Simulation summary

crystal	symmetry	method	result
ordered GaAs₀.₂₅Sb₀.₇₅	I4̄2m	r2SCAN	single-crystal elastic constant C33 91.19 GPa; single-crystal elastic constant C44 46.30 GPa; isotropic Poisson ratio (VRH) 0.236; Vickers hardness (empirical model) 5.557 GPa; longitudinal wave speed c_L in a polycrystal 4.405 km/s; shear sound speed (polycrystalline) 2.591 km/s
VCrPt₆	P4/mmm	PBEsol	cell parameter a 3.864 angstrom; unit-cell edge length c 7.734 angstrom; ρ 18.31 g cm⁻³; average nearest-neighbour interatomic distance 2.719 angstrom